## the gas-phase dissociative electron attachment e⁻ + Fe(acac)3 → Fe(acac)2⁻ + acac, acac: acetylacetonato
B2GP-PLYP-D3(BJ)//ωB97X-D3(BJ) results
remark: not checked against measurements
thermochemical threshold energy at 0 K: 2.29 eV

## gas-phase dissociative ionization e⁻ + SnH2(NMe2)2 → SnH2(NMe2) + NMe2⁺ (rearranged) + 2 e⁻
ωB97M-V//ωB97X-D3(BJ) results
remark: not checked against measurements
thermochemical threshold energy at 0 K: 8.21 eV

## gas-phase ion-pair formation e⁻ + InCl2(NMe2) → InCl2⁻ + NMe2⁺ (rearranged) + e⁻
B2GP-PLYP-D3(BJ)//ωB97X-D3(BJ) results
remark: not checked against measurements
thermochemical threshold energy at 0 K: 4.79 eV

## gas-phase dissociative electron attachment e⁻ + CoCl2(NCMe) → CoCl2⁻ + MeCN, NCMe: acetonitrile
CCSD(T)//ωB97X-D3(BJ) results
remark: not checked against measurements
thermochemical threshold energy at 0 K: -1.55 eV

## the gas-phase dissociative electron attachment e⁻ + LaCp2(SiH3) → LaCp2 + SiH3⁻
r²SCAN-D4//ωB97X-D3(BJ) results
remark: not checked against measurements
thermochemical threshold energy at 0 K: 1.10 eV

## gas-phase ion-pair formation e⁻ + NiH(dmamp) → NiH⁻ + dmamp⁺ (rearranged) + e⁻, dmamp: 1-dimethylamino-2-methyl-2-propoxo
r²SCAN-D4//ωB97X-D3(BJ) results
remark: not checked against measurements; a ground state's spin is unsure
thermochemical threshold energy at 0 K: 8.15 eV

## gas-phase dissociative ionization e⁻ + TiCl3(NMe2) → TiCl3⁺ + NMe2 + 2 e⁻
CCSD(T)//ωB97X-D3(BJ) results
remark: not checked against measurements; some of this molecule's thresholds have a large triples correction
thermochemical threshold energy at 0 K: 12.28 eV

## gas-phase dissociative electron attachment e⁻ + LaH(OEt)2 → La(OEt)2⁻ + H
PBE0-D3(BJ)//ωB97X-D3(BJ) results
remark: not checked against measurements
thermochemical threshold energy at 0 K: 2.09 eV

## electron-impact fragmentation of WOF4(AsH3) gas into the anion WOF4⁻ and the cation AsH3⁺
CCSD(T)//ωB97X-D3(BJ) results
remark: not checked against measurements; some of this molecule's thresholds have a large triples correction
thermochemical threshold energy at 0 K: 7.64 eV

## the gas-phase dissociative electron attachment e⁻ + MgCp(NHtBu) → Mg(NHtBu)⁻ + Cp
B2GP-PLYP-D3(BJ)//ωB97X-D3(BJ) results
remark: not checked against measurements
thermochemical threshold energy at 0 K: 2.60 eV

## gas-phase ion-pair formation e⁻ + W(NtBu)(NMe2)2 → W(NtBu)(NMe2)⁻ + NMe2⁺ (rearranged) + e⁻
r²SCAN-D4//ωB97X-D3(BJ) results
remark: not checked against measurements; a ground state's spin is unsure
thermochemical threshold energy at 0 K: 9.04 eV

## gas-phase dissociative electron attachment e⁻ + AsCl2(hmds) → AsCl(hmds) + Cl⁻, hmds: bis(trimethylsilyl)amido
r²SCAN-D4//ωB97X-D3(BJ) results
remark: not checked against measurements
thermochemical threshold energy at 0 K: -0.36 eV

## the gas-phase dissociative ionization e⁻ + Hdmamp → CH2NMe2 + (CH3)2COH⁺ + 2 e⁻, parent molecule: 1-dimethylamino-2-methyl-2-propanol
CCSD(T)//ωB97X-D3(BJ) results
thermochemical threshold energy at 0 K: 9.51 eV

## gas-phase dissociative electron attachment e⁻ + NbCl4(NEtMe) → NbCl4 + NEtMe⁻
PBE0-D3(BJ)//ωB97X-D3(BJ) results
remark: not checked against measurements
thermochemical threshold energy at 0 K: 1.93 eV

## the gas-phase dissociative electron attachment e⁻ + SnCpMe3 → SnCpMe2⁻ + CH3
B2GP-PLYP-D3(BJ)//ωB97X-D3(BJ) results
remark: not checked against measurements
thermochemical threshold energy at 0 K: 0.73 eV

## gas-phase EI fragmentation e⁻ + GaCl2{N(SiMe3)2} → GaCl2⁺ + •N(SiMe3)2 + 2 e⁻, hmds: bis(trimethylsilyl)amido
ωB97M-V//ωB97X-D3(BJ) results
remark: not checked against measurements
thermochemical threshold energy at 0 K: 12.07 eV